Within MACE-MPA-0 (machine-learned potential), Ta2Ni3 (space group P4/nmm) is found to have a Hill shear modulus of 76.03 GPa, a Young's modulus E in the Hill approximation of 199.7 GPa, a C11 of 225.8 GPa, a C12 of 159.4 GPa, a C13 of 129.0 GPa and a C33 of 325.8 GPa.
Within PET-OMAD-S+D3(BJ) (machine-learned potential), AlGa₃S₂SeTe (space group Cm, monoclinic) is found to have a Hill shear modulus of 14.79 GPa, a Young's modulus E in the Hill approximation of 38.75 GPa, a highest Gamma-point phonon wavenumber of the calculated cell of 416.0 cm⁻¹, an excess enthalpy over a mechanical mixture of P3m1 AlGa₃Te₃Se and P3m1 AlGa₃S₃Se of 17.39 meV per atom and a Poisson's ratio νH in the Hill approximation of 0.310.
Within MACE-MPA-0 (machine-learned potential), In2SnBi2 (space group C2/m) (remark: doubtful) is found to have a Hill shear modulus of 6.30 GPa, a Young's modulus E in the Hill approximation of 17.95 GPa and a Poisson's ratio νH in the Hill approximation of 0.424.
Within SevenNet-l3i5 (machine-learned potential), CuNi₂W (space group P4/mmm, tetragonal) is found to have a Hill shear modulus of 76.04 GPa, a Young's modulus E in the Hill approximation of 207.4 GPa, a C11 of 402.8 GPa, a C12 of 213.1 GPa, a C13 of 218.9 GPa and a C33 of 255.2 GPa.
Within r2SCAN meta-GGA, Ba₃Nb₂O₉Sr (space group P3̄m1, trigonal) is found to have a Hill shear modulus of 55.89 GPa, a Young's modulus E in the Hill approximation of 140.9 GPa, a C11 of 204.5 GPa, a C12 of 71.61 GPa, a C13 of 66.97 GPa and a C33 of 107.9 GPa.
Within r2SCAN meta-GGA, BaMn2Al9 (space group P6/mmm) (remark: doubtful) is found to have a Hill shear modulus of 53.79 GPa, a Young's modulus E in the Hill approximation of 128.9 GPa, a C11 of 141.0 GPa, a C12 of 51.98 GPa, a C13 of 31.19 GPa and a C33 of 131.9 GPa.
PdSn₃Sr₂ (space group Fmmm, orthorhombic) was studied in SevenNet-0 (machine-learned potential), where its Hill shear modulus equals 10.03 GPa, its Young's modulus E in the Hill approximation equals 27.78 GPa and its Poisson's ratio νH in the Hill approximation equals 0.385.
Within PET-OMat-S+D3(BJ) (machine-learned potential), AlAu₄Ti₄Tl₃ (space group P4̄3m, cubic) is found to have a Hill shear modulus of 41.93 GPa, a Young's modulus E in the Hill approximation of 111.6 GPa, a highest Gamma-point phonon wavenumber of the calculated cell of 306.1 cm⁻¹, an excess enthalpy over a mechanical mixture of F4̄3m TiAuAl and F4̄3m TiAuTl of -7.555 meV per atom, a Poisson's ratio νH in the Hill approximation of 0.331 and a vL (polycrystal) of 3.881 km s⁻¹.